Computed values

| compound | space group | functional | calculated min. direct gap [eV] |
|---|---|---|---|
| ordered Mg0.5Hg0.5Se | P6_3mc | revPBE | 0.342 |